(100) defect chalcopyrite Al<sub>2</sub>CdTe<sub>4</sub> surface by HSE06, with the vacuum from r2SCAN+rVV10 => hybrid-functional (HSE06) electron affinity at the most stable facet 3.92 eV